First-principles data

r2SCAN predicts that Zn in an interstitial position (Zn_i) in Gd3Ga5O12 garnet has an insertion voltage V_ins (one Zn atom added) of -2.38 V, an effective volume of one added zinc atom of 23.9 Å³ and a change in total magnetic moment of the cell on adding one Zn atom of 0.00 Bohr magnetons. r2SCAN gives Zn in an interstitial position (Zn_i) in Ge1 Pd6 Sr2 (C2/m, no. 12) an insertion voltage V_ins (one Zn atom added) of -0.44 V, an effective volume of one added zinc atom of 22.1 Å³ and a change in total magnetic moment of the cell on adding one Zn atom of 0.00 Bohr magnetons.